Computed values

YZnGa (P6<sub>3</sub>/mmc, No. 194) was studied in r²SCAN, where its width of hyperbolic range equals 0.06 eV and its mean interband ε2 from 800 to 2500 nm equals 35.
BaPd<sub>2</sub>Sn (Pmmn, No. 59) was studied in r²SCAN, where its width of hyperbolic range equals 1.37 eV and its mean interband ε2 from 800 to 2500 nm equals 19.
Within r²SCAN, Mg3Pd2Al9 (Immm) is found to have a width of hyperbolic range of 0.00 eV and a mean interband ε2 from 800 to 2500 nm of 45.
Within r²SCAN, Zr<sub>4</sub>ON (C2/c, No. 15) is found to have a width of hyperbolic range of 0.00 eV and a mean interband ε2 from 800 to 2500 nm of 35.
Ca<sub>2</sub>Pd<sub>4</sub>Ga<sub>3</sub>Sn (P-4m2, No. 115) was studied in r²SCAN, where its width of hyperbolic range equals 0.00 eV and its mean interband ε2 from 800 to 2500 nm equals 41.
Ca<sub>3</sub>Ag<sub>3</sub>In<sub>8</sub> (Immm, No. 71) was studied in r²SCAN, where its width of hyperbolic range equals 0.00 eV and its mean interband ε2 from 800 to 2500 nm equals 40.
Sr2Au3Al4Sb (P-4m2) was studied in r²SCAN, where its width of hyperbolic range equals 0.00 eV and its mean interband ε2 from 800 to 2500 nm equals 43.
Within r²SCAN, Zr<sub>3</sub>Cu<sub>9</sub>Al<sub>2</sub> (Immm, No. 71) is found to have a width of hyperbolic range of 0.00 eV and a mean interband ε2 from 800 to 2500 nm of 46.
La<sub>2</sub>Pd<sub>3</sub>Ge (Fmmm, No. 69) was studied in r²SCAN, where its width of hyperbolic range equals 0.00 eV and its mean interband ε2 from 800 to 2500 nm equals 37.
Within r²SCAN, Ag<sub>5</sub>In<sub>2</sub>Ga<sub>2</sub> (C2/m, No. 12) is found to have a width of hyperbolic range of 0.00 eV and a mean interband ε2 from 800 to 2500 nm of 50.
Within r²SCAN, Ba<sub>2</sub>Mg<sub>15</sub>In<sub>2</sub> (R-3m, No. 166) is found to have a width of hyperbolic range of 0.00 eV and a mean interband ε2 from 800 to 2500 nm of 63.
Within r²SCAN, NbPd<sub>3</sub>Al<sub>2</sub> (P4/mmm, No. 123) is found to have a width of hyperbolic range of 0.00 eV and a mean interband ε2 from 800 to 2500 nm of 23.
Within r²SCAN, YMgCo2Ge2 (P-3m1) is found to have a width of hyperbolic range of 0.00 eV and a mean interband ε2 from 800 to 2500 nm of 24.
Y<sub>3</sub>Mg<sub>3</sub>Rh<sub>2</sub>Zn (P-62m, No. 189) was studied in r²SCAN, where its width of hyperbolic range equals 0.00 eV and its mean interband ε2 from 800 to 2500 nm equals 43.
ZnGa4Al (C2/c) was studied in r²SCAN, where its width of hyperbolic range equals 0.00 eV and its mean interband ε2 from 800 to 2500 nm equals 80.
Sr<sub>2</sub>Mg<sub>2</sub>Pt (C2/c, No. 15) was studied in r²SCAN, where its width of hyperbolic range equals 0.00 eV and its mean interband ε2 from 800 to 2500 nm equals 35.
Within r²SCAN, CaCrIn<sub>5</sub> (P4/mmm, No. 123) is found to have a width of hyperbolic range of 0.00 eV and a mean interband ε2 from 800 to 2500 nm of 50.
Within r²SCAN, Ca<sub>2</sub>Pd<sub>3</sub>Ga<sub>4</sub>Sn (P-4m2, No. 115) is found to have a width of hyperbolic range of 0.00 eV and a mean interband ε2 from 800 to 2500 nm of 41.
LaMg<sub>2</sub>AuGa (I4mm, No. 107) was studied in r²SCAN, where its width of hyperbolic range equals 0.00 eV and its mean interband ε2 from 800 to 2500 nm equals 37.
Within r²SCAN, Ba<sub>3</sub>MgZn<sub>2</sub> (P4/mmm, No. 123) is found to have a width of hyperbolic range of 0.00 eV and a mean interband ε2 from 800 to 2500 nm of 23.
Within r²SCAN, Sr<sub>4</sub>Pd<sub>3</sub>Au (Pmm2, No. 25) is found to have a width of hyperbolic range of 0.00 eV and a mean interband ε2 from 800 to 2500 nm of 18.
Within r²SCAN, Zr<sub>5</sub>Pt (P4/mmm, No. 123) is found to have a width of hyperbolic range of 0.00 eV and a mean interband ε2 from 800 to 2500 nm of 47.
Within r²SCAN, LaScAu<sub>4</sub>Al<sub>2</sub> (R-3m, No. 166) is found to have a width of hyperbolic range of 0.00 eV and a mean interband ε2 from 800 to 2500 nm of 37.
Within r²SCAN, CaScAg<sub>4</sub> (Cmmm, No. 65) is found to have a width of hyperbolic range of 0.00 eV and a mean interband ε2 from 800 to 2500 nm of 19.
Within r²SCAN, Ba<sub>2</sub>NiAsN (P4/mmm, No. 123) is found to have a width of hyperbolic range of 2.10 eV and a mean interband ε2 from 800 to 2500 nm of 3.2.
Within r²SCAN, Ba2Au5Ga (I4mm) is found to have a width of hyperbolic range of 0.00 eV and a mean interband ε2 from 800 to 2500 nm of 27.
SrNi<sub>10</sub>P<sub>6</sub> (Pnma, No. 62) was studied in r²SCAN, where its width of hyperbolic range equals 0.00 eV and its mean interband ε2 from 800 to 2500 nm equals 43.
Ca2AgZn2 (C2/c) was studied in r²SCAN, where its width of hyperbolic range equals 0.00 eV and its mean interband ε2 from 800 to 2500 nm equals 40.
Within r²SCAN, Ca<sub>2</sub>Ni<sub>4</sub>Ge<sub>3</sub> (Cmce, No. 64) is found to have a width of hyperbolic range of 0.00 eV and a mean interband ε2 from 800 to 2500 nm of 39.
Within r²SCAN, La<sub>6</sub>C<sub>2</sub>NSe<sub>3</sub> (C2/m, No. 12) is found to have a width of hyperbolic range of 0.00 eV and a mean interband ε2 from 800 to 2500 nm of 1.9.
Nb<sub>4</sub>W<sub>3</sub>Mo<sub>4</sub> (C2/m, No. 12) was studied in r²SCAN, where its width of hyperbolic range equals 0.00 eV and its mean interband ε2 from 800 to 2500 nm equals 39.
Within r²SCAN, Ca<sub>2</sub>NiRhSn<sub>2</sub> (Pmc2<sub>1</sub>, No. 26) is found to have a width of hyperbolic range of 0.00 eV and a mean interband ε2 from 800 to 2500 nm of 35.